Computed values

DFT (PBEsol) predicts that La3AuGa2 in P4/mmm (-0.75% biaxial strain in the (001) plane) has an electronic DOS in a window of about ±0.2 eV centered on the Fermi energy of 0.869 states/eV per atom, a strain energy per atom of 0.654 meV atom⁻¹ and an avg. in-plane stress (+ = tension) of -0.398 GPa. DFT (r2SCAN) predicts that GeSn in Pmna (on the lattice of SiSn) has an electronic DOS in a window of about ±0.2 eV centered on the Fermi energy of 0.069 states/eV per atom. DFT (r2SCAN) predicts that Au2Ta in I4/mmm, #139 has an electronic DOS in a window of about ±0.2 eV centered on the Fermi energy of 0.605 states/eV per atom, an average electron speed at the Fermi level of 4.225 10⁵ m/s, a direction-averaged ω_p of 4.348 eV, an ab-plane unscreened plasma frequency of 4.316 eV, a Drude ħω_p (c-axis component) of 4.412 eV and an orientationally averaged ρλ figure of merit of 13.30 10⁻¹⁶ Ω m². SCAN gives InAgIrZr in F-43m, #216 (on the lattice of ZrIrCuIn) an electronic DOS in a window of about ±0.2 eV centered on the Fermi energy of 0.632 states/eV per atom and an average electron speed at the Fermi level of 4.147 10⁵ m/s. DFT (r2SCAN) predicts that W2NbTa3C3 in P3m1, #156 has an electronic DOS in a window of about ±0.2 eV centered on the Fermi energy of 0.323 states/eV per atom. DFT (r2SCAN) gives AgInSe2 in R-3m (-1.5% uniaxial strain along [1-100]) an electronic DOS in a window of about ±0.2 eV centered on the Fermi energy of 0.220 states/eV per atom, an average electron speed at the Fermi level of 3.470 10⁵ m/s, a strain energy per atom of 1.273 meV atom⁻¹ and an axial stress under uniaxial loading (tensile positive) of -1.206 GPa. DFT (PBEsol) gives TiTa3C4 in Pmmm, #47 an electronic DOS in a window of about ±0.2 eV centered on the Fermi energy of 0.333 states/eV per atom. r2SCAN+D3(BJ) predicts that W2TaN3 in Cm, #8 has an electronic DOS in a window of about ±0.2 eV centered on the Fermi energy of 0.418 states/eV per atom.